First-principles data

Compound	Symmetry	System	Functional	Remark	Result
an adlayer of SiF on Si-terminated NbSi2(10-12)	-	1.53 nm² cell	r²SCAN+rVV10//rev-vdW-DF2	not checked against measurements; the surface itself rearranges; at best metastable in rev-vdW-DF2; lies above a mixture of thinner and denser layers in rev-vdW-DF2	adlayer energy of formation normalized per adsorbate, 12.4 adsorbates per nm², reference gases HF, SiH$_{4}$ and H$_{2}$ -1.25 eV
Yb-substituted polar orthorhombic HfO$_{2}$ with Yb on 6.25% of cation sites and 1.56% of the O sites vacant to compensate it	-	stress-free, Hf$_{30}$Yb$_{2}$O$_{63}$ SQS supercell, one configuration	r²SCAN+rVV10	not checked against measurements	unit-cell parameter a 5.240 Å; lattice constant b 5.030 Å; unit-cell parameter c 5.069 Å
GaAs (gallium arsenide)	-	point defect Ag$_\text{Ga}$, chemical potentials referenced to the elemental phases	rev-vdW-DF2 with HSE06 band edges	not checked against measurements	formation energy ΔE$_{f}$ with the Fermi level at the center of the bandgap 2.18 eV; lowest-formation-energy charge state at midgap -2 e
a Si dangling bond (backed by three Si) with added H near the interface of nitrided SiO2 on Si(001)	-	1.4 Å into the Si from interface 1	HSE	one site in one model; a lower structure may be missing; this method missed its lab check	H binding energy at fixed charge state q = 0 (free-atom reference, positive = bound) 3.47 eV; energy gained on binding a free hydrogen atom when the Fermi level lies at the valence band maximum of silicon 3.47 eV; binding energy referenced to a single H atom in vacuum (Fermi level midway between the Si VBM and CBM, positive for exothermic binding) 3.47 eV; binding energy E$_{b}$ with respect to a free H atom (E$_{F}$ at the Si CBM, E$_{b}$ > 0 if bound) 3.16 eV
ion-pair production in the gas phase (e + Hf(GeH$_{3}$)Cl$_{3}$ → HfCl$_{3}$⁺ + GeH$_{3}$⁻ + e)	-	-	r²SCAN-D4//ωB97X-D3(BJ)	not checked against measurements	E$_{th}$ (thermochemical, 0 K) 8.75 eV
C54 Si$_{2}$Ti	-	As–vacancy pair moving on the Si sublattice, path: the lowest for long-range travel along one line	RPBE	a rival form or path lies close; not checked against measurements	ΔP$_{min}$, lowest principal value of the transition-state elastic dipole tensor less the orientational average of the ground-state one (P > 0 for expansion) 1.3 eV; middle principal value of the elastic dipole difference between the transition state and the orientational average of the ground state, positive for expansion 3.8 eV; ΔP$_{max}$, largest principal elastic dipole of the transition state after subtracting the orientation-averaged ground-state dipole (positive for dilatation of the crystal) 4.6 eV
monoclinic ordered Hf$_{0.5}$Zr$_{0.5}$O$_{2}$	#4	point defect Ti$_\text{Hf}$, chemically ordered alloy	r²SCAN with HSE06 band edges	such peaks were too low in GaN; this method missed its lab check on levels	PL peak position for radiative hole capture by the -1 charge state 3.10 eV
hydroxylated monoclinic HfO2(-111), with 2.3 terminal OH and 2.3 bridging OH per nm²	-	surface O atom (bonded to 3 Hf, and to Ru of the adsorbate; 1.4 Å below the adsorbate-free surface's top heavy atom; one of 2 alike) beside the adsorbed product of the step O-H* + RuCp2 → O-Ru(C5H5)* + CpH, coverage 0.76 per nm²	r²SCAN on r²SCAN+rVV10 geometries	the product may have lower forms	ground-state q$_{Bader}$(O) -1.31 e; Q$_{Bader}$ of O (final state, incl. core-hole charge) -0.82 e; range of initial-state O 1s core-level shifts among like atoms (max − min) 0.20 eV